First-principles data

Q: What does transition-state theory on rev-vdW-DF2//r2SCAN+rVV10 (no better than guessing on published processes) give for the initial uptake of dicarbonyl(cyclopentadienyl)(ethyl)ruthenium with no inhibitor on TiN(111) having a complete layer of O at the next N positions with H on one O in three, as against amorphous SiO2 with 4.1 OH/nm² (precursor partial pressure 10 Pa) (remark: this method missed its lab check on sticking probabilities; first steps on ideal surfaces, not a film's selectivity; one patch of a glass that a learned potential made; the slab has a lower form; this approach missed its lab check on selectivity; uptake on SiO2 is rough; uptake on oxidised TiN is rough)?
A: The log₁₀(r(oxidised TiN)/r(SiO2)), T = 150 °C is -11.0, the log₁₀(r(oxidised TiN)/r(SiO2)), T = 250 °C is -9.2 and the log₁₀(r(oxidised TiN)/r(SiO2)), T = 350 °C is -8.0.